Computed values

crystal & case & theory & remark & result \\
\hline
the reaction Mo(CH3NCH2)* → Mo* + CH3NCH2* on Mo(110) & - & r²SCAN+rVV10//rev-vdW-DF2 & this method puts whole depositions too far uphill & reaction energy (each species adsorbed separately) -0.20 eV \\
Ru(0001) (clean surface) & reaction HfCp(NMe2)3 → Hf(C5H5)(NMe2)2* + NMe2* (HfCp(NMe2)3 = (cyclopentadienyl)tris(dimethylamido)hafnium) at a full inhibitor layer of butanal (bound by butanal → C4H7O* + ½ H2; 3.8 per nm²), less one molecule per cell,, 1.57 nm² cell & r²SCAN+rVV10 & not checked against measurements; the inhibitors move aside, over an unknown barrier & reaction energy (from the separated reactants to the adsorbed products) -0.99 eV \\